compound; case; functional; remark; surface stress along the cell's 7.14 Å edge (positive if tensile) [N/m]; surface stress perpendicular to the cell's 7.14 Å edge (positive if tensile) [N/m]; magnitude of the shear surface stress along the cell's 7.14 Å edge [N/m]
vacuum-separated Hf0.5Zr0.5O2 (111) slab containing 3 cation planes and constructed from the non-centrosymmetric orthorhombic structure (space group Pca2_1); polar axis along c, alternating Hf and Zr planes, 1 OH⁻ adsorbed on the positive surface and 1 H⁺ on the negative surface per 45 Å² cell; r2SCAN+rVV10; not checked against measurements; 5.29; 2.95; 0.17